amorphous-phase InGaZnO4, O atom (bonded to 2 In and 1 Ga; 1.93 Å from the defect) at interstitial H (charge -1; as a hydroxyl; nearest metals In at 2.6 Å, Zn at 2.6 Å, Ga at 2.7 Å, Ga at 2.8 Å and In at 3.0 Å) by r²SCAN (remark: not checked against measurements; a learned potential made the glass; metals trap two of the electrons, and in HSE06 such forms are almost never as stable as charge +1; includes a lasting rearrangement of the glass; without the cell's charged background, about 0.2 eV higher per unit of positive charge; with the core hole its sign may differ) -> initial-state ΔBE(O 1s) vs. the O mean in the defect-free film -0.20 eV, change in the atom's initial-state O 1s binding energy on introducing the defect -0.12 eV